Calculated properties

r2SCAN+SOC predicts that Sb substituting for S (next to 3 Nb) in a sheet of NiNb2S4Se2 (1 in 12) has a density of states within about 0.4 eV of the Fermi level of 0.262 states/eV per atom.
SOGGA11 gives Ta substituting for W in WMo5Co7 [R3m] (1 in 4) a density of states within about 0.4 eV of the Fermi level of 1.209 states/eV per atom, a spin polarisation near the Fermi level of -2.82 %, a net spin moment of the cell of 4.066 μB and a largest spin moment on one atom of 0.612 μB.
r²SCAN predicts that a neutral aluminum-on-silver antisite defect (Al_Ag) (site 5 of 5) in Ag12Zn3Al [P4/mmm] (32-atom cell, μ_i = μ_i(pure element)) (remark: doubtful) has a formation energy of -0.17 eV.
HISS gives a film, in (001) orientation, of Ni2PtF8 (~8 Å thick, indexed on the ordered crystal's axes) (remark: not the ground state) an ionization energy of 9.85 eV.